DFT results

We ran PBE on a (100)-oriented BiSbTe3 surface (space group Immm) (9.1 Å film) and found that its work function is 4.36 eV.

When a (100)-oriented RuNi surface (space group C2/m) (12.5 Å film) is calculated with LDA, the work function is 5.33 eV.

We ran PBEsol on a (110)-oriented LaPtGe surface (space group I41md) (7.5 Å film) and found that its work function is 3.60 eV.

When the (110) surface of Ru2CoSn (space group Fm-3m) (4.4 Å film) is calculated with PBE, the work function is 4.54 eV.